DFT results

t-ZrO₂ (112) slab in vacuum (P42/nmc, 8 cation layers), indices w.r.t. 3.6×3.6×5.2 Å cell, O swapped for 2 F on both sides, 2× per side per 37 Å²
functional: one-shot HSE06 on r2SCAN+rVV10 orbitals and geometries
remark: not checked against measurements; it may have no barrier to the lower form; only metastable
surface energy per unit area (mean of both faces, relative to the crystal and free HF and H2O at 0 K): -0.66 J/m^2
energy measured from bulk monoclinic (P21/c) and reservoirs of free HF and H₂O at 0 K: -92.4 meV per cation

free-standing (011) slab of monoclinic (P21/c) Hf₀.₅Zr₀.₅O₂ with 8 cation layers, alternating Hf and Zr planes, 1 O adsorbed as peroxide on each surface per 38 Å² cell
functional: PBEsol on r2SCAN+rVV10 geometries
remark: not checked against measurements
surface energy per unit area (mean of both faces, relative to the crystal and free O2 at 0 K): 1.56 J/m^2
total energy referenced to the bulk monoclinic (P21/c) crystal and isolated O₂ molecules at T = 0 K: 457.0 meV per cation
chemisorption energy per O from O₂ as a peroxo species on the bare film (negative when favoured): -0.001 eV
absolute vacuum-level difference between the two surfaces: 0.13 eV

Pt [Fm-3m], (7 -1 1) surface, unreconstructed, vicinal to (100)
functional: DFT (PBEsol)
remark: not checked against measurements
surface energy per unit area: 2.22 J/m^2

free-standing slab model of the anatase (I41/amd) TiO₂ (100) surface containing 8 cation layers, 2×1 surface unit cell, area 72 Å², NH₃ adsorbed on both sides, 4 on each
functional: LDA on r2SCAN+rVV10 geometries
remark: not checked against measurements
surface energy per unit area (mean of both faces, relative to the crystal and free NH3 at 0 K): -0.02 J/m^2
reaction energy per NH₃ taken up by the bare film (negative if exothermic): -1.036 eV

t-HfO₂ (001) slab in vacuum (P42/nmc, 6 cation layers), hkl in the 3.6 × 3.6 × 5.2 Å cell setting, 4 H₂O/25 Å² adsorbed on each face
functional: r2SCAN on r2SCAN+rVV10 geometries
remark: the same calculation in r2SCAN+rVV10 missed its lab check; it may have no barrier to the lower form; only metastable
surface energy per unit area (mean of both faces, relative to the crystal and free H2O at 0 K): -0.78 J/m^2

substrate-free cubic CeO₂ film (Fm-3m fluorite phase, (100) orientation, 6 cation layers), 29 Å² surface cell with 1 O chemisorbed on each side of the slab in a peroxide configuration
functional: LDA on r2SCAN+rVV10 geometries
remark: not checked against measurements
surface energy per unit area (mean of both faces, relative to the crystal and free O2 at 0 K): 1.49 J/m^2
energy relative to bulk fluorite (cubic, Fm-3m) and molecular O₂ at 0 K: 455.9 meV per cation
chemisorption energy per O from O₂ as a peroxo species on the bare film (negative when favoured): -0.781 eV
absolute vacuum-level difference between the two surfaces: 0.00 eV

free-standing (101̄0) film of 8 cation layers cut from hexagonal (P-3m1) La₂O₃, Miller indices referred to a 3.9 × 3.9 × 6.1 Å cell, clean surface
functional: one-shot HSE06 on r2SCAN+rVV10 orbitals and geometries
remark: not checked against measurements
surface energy per unit area (mean of both faces): 1.33 J/m^2
relative energy with respect to bulk hexagonal P-3m1: 248.0 meV per cation

Ni [Fm-3m], (501) surface, unreconstructed, vicinal to (100)
functional: DFT (PBEsol)
remark: not checked against measurements
surface energy per unit area: 2.79 J/m^2
experiment: Ni (Fm-3m): mean surface energy = 1.9 J/m²

a free-standing (001) film of 10 cation layers cut from rutile (P42/mnm) GeO2, 2×2 cell, with 4 HF taken up on each face per 78 Å² cell
functional: LDA on r2SCAN+rVV10 geometries
remark: not checked against measurements
surface energy per unit area (mean of both faces, relative to the crystal and free HF at 0 K): 0.40 J/m^2
formation energy from bulk rutile (P42/mnm) and free HF molecules at 0 K: 96.7 meV per cation
reaction energy per HF taken up by the bare film (negative if exothermic): -2.546 eV

TiN [Fm-3m], (112) surface, unreconstructed, vicinal to Ti-ended (111), second lowest-energy edge termination in PBEsol at midway chemical potentials, whose least coordinated atom is Ti with 3 neighbours, with 0.33 more N atoms per period than the crystal and its terraces would have
functional: r2SCAN+rVV10 on rescaled PBEsol geometries
remark: not checked against measurements; run without spin, though a magnetic state lies lower
surface energy per unit area (chemical potentials midway between the pure elements' limits): 3.75 J/m^2

unsupported (101̄0) slab of corundum-type α-Al₂O₃ (space group R3̄c) containing 12 cation layers, indices w.r.t. 4.8×4.8×13.0 Å cell, O swapped for 2 Cl on both sides, 2× per side per 62 Å²
functional: LDA on r2SCAN+rVV10 geometries
remark: not checked against measurements
surface energy per unit area (mean of both faces, relative to the crystal and free HCl and H2O at 0 K): 1.55 J/m^2
energy relative to bulk α-corundum (R3̄c) and free HCl and H₂O at 0 K: 248.7 meV per cation
E_sub per substitution of 2 Cl for one O on the pristine slab, using HCl and producing H₂O (negative when energetically favoured): -2.006 eV
absolute vacuum-level difference between the two surfaces: 0.00 eV

free-standing β-Ga₂O₃ (2̄01) slab (C2/m phase) with 6 cation layers, 2 added peroxo O on every face per 45 Å² cell, 2×1 surface cell, indices w.r.t. the 12.2 × 3.0 × 5.8 Å cell
functional: r2SCAN+rVV10
remark: not checked against measurements
surface energy per unit area (mean of both faces, relative to the crystal and free O2 at 0 K): 2.44 J/m^2
energy with respect to β-phase (C2/m) bulk and isolated gas-phase O₂ at 0 K: 569.7 meV per cation
chemisorption energy per O from O₂ as a peroxo species on the bare film (negative when favoured): 1.611 eV
absolute vacuum-level difference between the two surfaces: 0.00 eV
change in ionization potential relative to the bare film (from the bulk VBM, averaged over both surfaces): 1.45 eV

Ir (iridium) [Fm3̄m], (210) slab, non-reconstructed, misoriented from the (110) plane
functional: DFT (PBEsol)
remark: not checked against measurements
surface energy per unit area: 3.54 J/m^2

CoSi₂ (cobalt disilicide), (597) slab, fluorite-type, no reconstruction, stepped surface with (111) terraces ending in a full Si-Co-Si layer, edge termination ranked most stable by PBEsol at the midpoint of the chemical potential range, minimum coordination number 5 (on Si), 1 extra Si atom per period with respect to the crystal and its terraces
functional: LDA on rescaled PBEsol geometries
remark: not checked against measurements
surface energy per unit area (chemical potentials midway between the pure elements' limits): 2.03 J/m^2